DFT results

A neutral Ga atom on Al's site in adsorbate-free AlAs(110) (1.36 nm² surface cell) was studied in r²SCAN+rVV10, where its mean length of the Ga atom's bonds to the host (in the top atomic layer) equals 2.42 Å, its mean length of the Ga atom's bonds to the host (in the second atomic layer) equals 2.47 Å, its mean length of the Ga atom's bonds to the host (in the third atomic layer) equals 2.46 Å, its mean length of the Ga atom's bonds to the host (in the fourth atomic layer) equals 2.46 Å and its mean length of the Ga atom's bonds to the host (in the sixth atomic layer) equals 2.46 Å.